Calculated properties

| formula | system | theory | remark | result |
|---|---|---|---|---|
| α-cristobalite SiO₂(101) surface with 4.9 single silanol groups per nm² | band of the Mo-O stretch of O bonded to Mo and Si (mixed with the Si-O stretch of O bonded to Mo and Si; one mode per cell) at the reacting site before the step O-MoCl4* + H2O + H2O → O-MoCl3(OH)* + HCl + H2O (earlier: MoCl5 binds at O-H and loses Cl as HCl), 1.6 nm² cell | rev-vdW-DF2 | - | average length of the stretching bonds 1.803 Å |
| amorphous Ta2O5 with 4.7 OH per nm², carrying the product of O-H* + MoF6 → O-MoF5* + HF | reaction MoF5* + H2 → MoHF4* + HF, 1.27 nm² cell | r²SCAN+rVV10 | not checked against measurements; one patch of a glass that a learned potential made; the precursor's own reaction is doubtful; the slab has a lower form | reaction energy to the fully separated products, referenced to the separated reactants 1.07 eV |
| second transition state in the aqueous cleavage of the Si-N bond of Si(NH2)2(OH)-NHSiH3 (a cluster model of silicon nitride) by water (helped by NH4⁺) | 3 further explicit waters, etchant at 1 mol/L, associative path; at this point: H transfer | ωB97M-V/SMD//B3LYP-D4 | - | Si–N(leaving group) Wiberg bond index 0.53; IAO partial charge of the central Si 1.77 e; IAO partial charge of the leaving nitrogen atom -1.06 e |
| gas-phase dissociation SiEtF → SiEt + F | - | B2GP-PLYP-D3(BJ)//ωB97X-D3(BJ) | not checked against measurements | ΔE_diss(0 K) 6.25 eV |